## Al segregated to the coincidence interface between Ru(0001) and TiN(001), one solute atom per 1.01 nm², matched at 16:11 surface cells, rotated by 4.3°, TiN strained by 3.1% and -0.2%
RPBE results
remark: the same calculation in r2SCAN missed its lab check; an idealized interface, with no sites tried inside the TiN
free-surface minus interface segregation energy per solute atom (Rice-Wang, negative = embrittling), with the solute on the Ru fracture surface: -0.33 eV

## amorphous Ga-Zn-O with Ga:Zn = 5:1, Ga atom (bonded to 6 O; 3.53 Å from the defect) at an O vacancy (charge 0; the missing O was bonded to 3 Ga and 1 Zn; nearest metals Ga at 1.6 Å, Ga at 1.8 Å, Ga at 2.1 Å, Zn at 2.7 Å and Ga at 3.5 Å)
HSE06 on r2SCAN geometries results
remark: such values missed their lab check; a learned potential made the glass
⁷¹Ga NMR quadrupolar coupling parameter C_Q: 14.0 MHz

## 4H-SiC(0001):OH, with a 1:1 ratio of OH to top-layer Si atoms, ordered monolayer of the aminosilane C12H29NSi (O-H* + R-SiMe2(NMe2) → O-SiMe2R* + HNMe2, R = octyl), 2.04 molecules per nm², 1 per cell
r2SCAN+rVV10 on rev-vdW-DF2 geometries results
remark: not checked against measurements; on the hexagonally stacked one of this polytype's two terraces
per-molecule reaction energy ΔEr (from the uncoated surface and gaseous reactant, ΔEr < 0 favorable): -0.87 eV

## an adatom of Nb on free-standing monolayer 2H-WSe2
r2SCAN+rVV10 results
remark: the same atoms are lower as another defect; such values missed their lab check
acceptor ionization energy (0/-1): 1.70 eV
Ec − ε(0/-1): 0.01 eV
(0/-1) charge transition level relative to the vacuum level: -3.65 eV

## rock-salt GaN co-doped with 6.25 at.% Mg and 2.08 at.% Mo (cation basis), stress-free, one quasi-random Ga44Mg3MoN48 cell
DFT (PBEsol) results
remark: the same calculation in HSE06 missed its lab check
calculated band gap (counting any defect levels): 0.76 eV

## reaction SiH3CH3* → CH3* + SiH3* on Si-terminated CoSi2(111) precovered with 6.3 CH2CHCH2 per nm², 1.12 nm² cell
harmonic transition-state theory on optB88-vdW//rev-vdW-DF2 results
remark: the same calculation in rev-vdW-DF2 missed its lab check on clean surfaces' barriers; the surface itself rearranges; the layer rearranges into a higher form than its reference, and a lower one may exist; the barrier may be too high, as the path starts above the reactants' lowest state; a structure isn't fully relaxed; the search may have missed a lower arrangement of the layer; the barrier may be too low, as DFT didn't follow the whole path
log10 of the reverse reaction rate per site in s⁻¹ at unit coverages and 300 °C: -7.3

## Rh in place of one Mo atom 0.6 Å below the Si-terminated Mo3Si(110) surface
rev-vdW-DF2 results
height of the rhodium atom over the uppermost atoms of the pristine surface: -0.59 Å
off-site displacement of Rh: 0.21 Å
distance from the rhodium atom to its nearest silicon neighbor: 2.51 Å
distance from the rhodium atom to its nearest molybdenum neighbor: 2.64 Å
Bader charge on Rh: -0.55 e
maximum host-atom displacement: 0.06 Å

## reaction Sc(Me-amd)Cp2* → ScCp2* + Me-amd* on Sc/Si-terminated ScSi(010) (axes c < a < b), Me-amd: N,N'-dimethylacetamidinate
harmonic transition-state theory on r2SCAN+rVV10//rev-vdW-DF2 results
remark: the same calculation in rev-vdW-DF2 missed its lab check on barriers
log10 of the reverse reaction rate per site in s⁻¹ at unit coverages and 300 °C: 2.5
log10 of the reactive sticking coefficient at 300 °C: 0.0

## Ir(111), with a quarter layer of O in fcc hollows (2×2), N atom (in C10H28N5Ta; bonded to H, 2 C and Ta) of reacted Ta(NMe2)5 (split into C10H28N5Ta (on Ir and O) and 2 × H (on Ir)), coverage 0.98 per nm²
PBEsol ΔSCF on r2SCAN+rVV10 geometries results
remark: not checked against measurements; other products may be lower
core-level N 1s binding-energy shift (relative to N bonded to 2 C and Ta in gaseous Ta(NMe2)5, a mean over 5 such atoms, after adding the adsorbate-free surface's work function): 2.14 eV

## amorphous InGaZnO_x (In/Ga/Zn molar ratio 2/1/1), O atom (bonded to 2 Ga and 1 Zn; 2.93 Å from the defect) at an O vacancy with one H 2.3 Å away (charge -1; as H on metal; the missing O was bonded to 1 In, 1 Ga and 1 Zn; the metals nearest to the vacant site are Ga at 1.6 Å, In at 1.8 Å, Zn at 2.6 Å, Zn at 2.9 Å and Ga at 3.4 Å)
r2SCAN meta-GGA results
remark: such values missed their lab check; a learned potential made the glass; metals trap two of the electrons, and in HSE06 such forms are almost never as stable as charge +1
¹⁷O quadrupole coupling constant (C_Q): 4.85 MHz
quadrupolar asymmetry: 0.63

## glassy Ga2O3, Ga atom (with a share of the trapped electrons; neighbours O at 1.80, 1.83, 1.85 and 1.88 Å; nearest metal Ga at 2.90 Å; 2.29 Å from the defect) at an O vacancy (charge 0; the missing O was bonded to 4 Ga; nearest metals Ga at 2.0 Å, Ga at 2.1 Å, Ga at 2.3 Å, Ga at 2.3 Å and Ga at 3.1 Å)
r2SCAN ΔSCF results
remark: not checked against measurements; a learned potential made the glass
Ga 2p core-level shift (CLS) from the mean Ga binding energy in the pristine film: 0.22 eV

## abstraction reaction Al(C2H5)3 + Cl → Al(CH3CH)(C2H5)2 + HCl in the gas phase
CCSD(T)//ωB97X-D3(BJ) results
298 K reaction enthalpy: -41.5 kJ mol⁻¹

## the gas-phase ion-pair formation e⁻ + Co(CO)(NO)(NMe3) → Co(CO)(NMe3)⁺ + NO⁻ + e⁻
B2GP-PLYP-D3(BJ)//ωB97X-D3(BJ) results
remark: not checked against measurements
thermochemical onset at 0 K: 6.44 eV

## bilayer of WSiGeN4 (N-Si-N-W-N-Ge-N from the bottom) with its upper layer shifted 5/12 of the cell's long diagonal from AbBcBbA AcCbCcA stacking, sites lettered from the bottom, anions in capitals, AbBcBbA BaAcAaB is at 1/3
r2SCAN+rVV10 results
remark: not checked against measurements
energy above the AbBcBbA BaAcAaB stacking: 16.15 meV per unit cell
interlayer gap Δz between the interfacial atomic planes: 2.907 Å
potential step ΔV (upper minus lower vacuum): -1047.2 mV

## antipolar Pbca phase of HfO2 with Cr substituted on 12.5% of the cation sites and 3.12% of the O sites vacant for charge compensation, stress-free, one quasi-random Hf28Cr4O62 cell
r2SCAN meta-GGA results
remark: not checked against measurements
relative energy with respect to the ferroelectric Pca2_1 phase: -9.9 meV per formula unit

## wurtzite ZnS with 41.7% Cd on the cation sublattice, stress-free, one quasi-random Zn28Cd20S48 cell, single domain
DFT (PBEsol) results
remark: not checked against measurements
piezoelectric charge constant d33: 4.3 pm/V
piezoelectric charge constant d31: -2.5 pm/V
piezoelectric charge constant d15: -6.5 pm/V
d33,f with in-plane substrate clamping, along c: 2.39 pm/V